| Formula | Space group | Case | Theory | Remark | Result |
|---|---|---|---|---|---|
| theta-Al2O3 | - | Hf_Al-H_i associate, charge +1, spin 1/2, on the Al site with 6 O at a mean 1.93 Å, about Cs symmetry, nucleus: O with 1 H at 1.09 Å and 3 Al at 1.83 to 2.01 Å, 1.09 Å from the atom with the most spin | DFT-HSE06 | this charge is never the stable one | ¹⁷O isotropic hyperfine coupling constant -166 MHz; anisotropic part b of the ¹⁷O hyperfine interaction (A∥ = a_iso + 2b) -20.7 MHz; ¹⁷O NQCC -3.71 MHz; asymmetry parameter of the electric-field-gradient (EFG) tensor 0.49; integrated spin magnetization in the atom's Voronoi volume 0.127 electrons; s contribution to the site's PAW-sphere spin magnetisation 0.018 electrons |
| adsorbate-free Co(0001) | - | N atom (bonded to 3 H, and to Co of the surface) of intact adsorbed NH3, surface coverage 1.19 nm⁻² | r²SCAN ΔSCF on r²SCAN+rVV10 geometries | - | N 1s binding energy (referenced to the Fermi level, calibrated to one measured line) 399.94 eV |
| interstitial Cl in amorphous In-Ga-Zn oxide (In:Ga:Zn = 2:2:1) | - | mean over sites | DFT-r2SCAN | a learned potential made the glass; not checked against measurements; a lower hop is often missed; one hop doesn't show how mobile it is | smallest single-hop migration energy barrier for Cl at charge -1 1.39 eV |
| aqueous [Cd(CH2N5)2(H2O)4] | - | distorted octahedral, singlet, ligand bound by 2 ring N; ligand, in any protonation state: 5-aminotetrazolate | B3LYP-D4/C-PCM with no outer waters | - | r(Cd–N_ring) 2.239 angstrom; r(Cd–O_water) 2.444 angstrom |
| non-crystalline Al3O3N | - | reaction Al-O + HBr → Al-Br + H-O of one molecule with one Al-O bond, one 1.74 Å Al-O bond singled out for a low TS, attacked Al center bearing 2 O and 2 N, outgoing O attached to 3 Al with its other bonds 90° and 124° from the one that breaks | PBE0-D3(BJ) on r²SCAN+rVV10 geometries | the same calculation in r2SCAN+rVV10 missed its lab check on reaction energies; a learned potential made the glass; other bonds change too; the search is unsure in glasses with a metal; the molecule falls apart with no barrier; the attacked bond doesn't fully break | ΔE_rxn (vs. free molecule + empty glass, negative = favourable) 0.69 eV |
| SiH3CH3* splitting into CH3* and SiH3* on the (112) facet of tetragonal MoSi2, Si-terminated, with 5.6 I per nm² preadsorbed | - | A = 1.24 nm² | rev-vdW-DF2 | this method missed its lab check on clean surfaces' barriers; the surface itself rearranges; the barrier may be far too high, as the path may not begin at the reactant's lowest pose; the layer rearranges into a higher form than its reference, and a lower one may exist; the search may have missed a lower arrangement of the layer | activation energy (E_a) relative to the adsorbed reactant state 2.21 eV; reverse barrier height, E_b,rev, from products at infinite separation on the surface 1.89 eV |
| wet-chemical scission of the organosilicate low-k model compound Si(CH3)(OH)2–OSi(OH)3 at its Si–O bond by two molecules of HF in aqueous medium | - | associative mechanism, 3 additional explicit waters, preformed etchant complex at 1 mol/L | r²SCAN-D4/SMD//B3LYP-D4 | this method missed its lab check | activation free energy at 25 °C (largest rise from the reactants or any earlier minimum) 62.9 kJ/mol; log10 of the reaction rate per bond in 1/s from the Eyring equation at 25 °C with the preassociated etchant complex at 1 M 1.8 |
| bixbyite In2O3 | Ia-3 | Ir on In's site, charge +3, spin 3/2, on the In site with 6 O at a mean 2.18 Å, about S6 symmetry, nucleus: Ir with 6 O at 1.93 Å, part of the defect and with the most spin | DD-PBE0 on HSE06 geometries | transition-metal guests' couplings missed their lab check; the orbital term is left out, and may be large; the isotropic part lacks core polarization | anisotropic ¹⁹³Ir hyperfine constant b (A∥ = a + 2b) 0.27 MHz |
| rock salt Al0.75Sc0.25N with Ca on 4.17% of the cation sites and Si on 4.17% of the cation sites | - | stress-free, one quasi-random Al32Sc12Si2Ca2N48 cell | r²SCAN+rVV10 | not checked against measurements | unit-cell edge length a 4.200 angstrom |
| α-cristobalite SiO2(101) with 4.9 NH2 per nm² | - | etch step (*O)2Si(OH)2 + H2O(g) + H2O(g) → (*O)Si(OH)3 + *OH + H2O(g) (H2O breaking the Si-O back bond, with a second H2O as the proton's relay; once the site has reacted with 1 H2O), 1.63 nm² cell | RPBE//r²SCAN+rVV10 | not checked against measurements; the surface is metastable, as it has a lower form | total adsorption energy of the two co-adsorbed reactants (negative for exothermic adsorption) -0.31 eV; net energy change from isolated reactants to isolated products 0.53 eV; ΔE on going from isolated reactants to isolated products at the preferred site among those tested -0.12 eV; ΔE (separated reactants → adsorbed products) 0.19 eV |
| P42/nmc-phase Hf0.5Zr0.5O2 with 6.25% Gd and 3.12% Si cation substitution, compensated by vacancies on 1.56% of the O sites | - | fully relaxed, single Zr15Hf14Gd2SiO63 SQS | DFT-HSE06 | not checked against measurements; 4f levels left out | theoretical VBM–CBM gap (counting any defect levels) 5.79 eV |
| regular silicon-silicon bond with extra nitrogen close to the interface between SiO2 and Si(001) (model 3) | - | distance from interface 1 into the Si: 1.6 Å | DFT-r2SCAN | one site in one model; its rebonding leaves an atom further out short of a bond; not checked against measurements | detachment energy of nitrogen as a free atom, with the charge state staying at 0 5.71 eV; energy gained on binding a free nitrogen atom when the Fermi level lies at the conduction band minimum of silicon 5.96 eV |
| slab model of the orthorhombic Pca21 HfO2 (111) surface (free-standing, 10 cation layers) | - | bare slab, polar direction along c | r²SCAN+rVV10 | not checked against measurements; the k-mesh can miss a band edge | electron affinity from the bulk CBM at the positive polar surface 0.10 eV; χ (bulk CBM, P⁻ surface) 4.76 eV |
| the gas-phase dissociation VCl3(OtBu) → VCl2(OtBu) + Cl | - | - | r²SCAN-D4//ωB97X-D3(BJ) | not checked against measurements | ΔE_diss(0 K) 3.54 eV |
| ZnO | - | Pt_Zn, 1×10²⁰ defects per cm³ in the -1 charge state, 1 unpaired spin each, Pt displaced from the lattice site, without phonon-carrier scattering | HSE06 (partly with r²SCAN force constants) + T-matrix and Boltzmann transport | the same calculation in r2SCAN missed its lab check on dopants that give free carriers; leaves out scattering by the defect's spin or reorientation | mean phonon-defect scattering rate τ⁻¹ at 1.5 THz from the mass perturbation V_M alone 7.8 ns⁻¹; mean phonon-defect scattering rate τ⁻¹ at 2 THz from the mass perturbation V_M alone 65 ns⁻¹; mean phonon-defect scattering rate τ⁻¹ at 3 THz from the mass perturbation V_M alone 34 ns⁻¹; mean phonon-defect scattering rate τ⁻¹ at 4 THz from the mass perturbation V_M alone 29 ns⁻¹ |
| hydrogen adatom on the (211) face of iridium with a pre-existing C5H5 adlayer of 1.6 rings per nm² | - | A = 1.82 nm² | optB88-vdW//rev-vdW-DF2 | the same calculation in rev-vdW-DF2 missed its lab check on clean surfaces; the clean surface's cell may differ in width | shift in adsorption energy vs. the clean surface (positive if weaker) 0.01 eV |